HfTiGe2O8 (space group I-4) / optB88-vdW (remark: doubtful: it includes the strain energy of another functional's geometry) / ΔE_mix vs. I41/a HfGeO4 and I41/a TiGeO4: 12.12 meV atom⁻¹